First-principles data

When a Ge dopant on a Sn site in La3RhAl3Sn2 intermetallic (space group P31m, No. 157) (1-in-6 replacement) is calculated with rev-vdW-DF2, the density of states within about 0.4 eV of the Fermi level is 0.460 states/eV per atom. When SrPdAuAsSb (space group P4/nmm, No. 129) is calculated with r2SCAN+SOC, the density of states within about 0.4 eV of the Fermi level is 0.396 states/eV per atom. When a neutral Ni monovacancy in cubic strontium nickelate (40-atom supercell) is calculated with PBEsol (remark: doubtful), the density of states within about 0.4 eV of the Fermi level is 0.978 states/eV per atom, the spin polarisation near the Fermi level is -47.31 %, the net spin moment of the cell is 9.055 μB and the largest spin moment on one atom is 0.461 μB. When hafnium tantalum niobium nitride (Hf3Ta2NbN6) (space group P3m1, No. 156) is calculated with r²SCAN, the density of states within about 0.4 eV of the Fermi level is 0.277 states/eV per atom.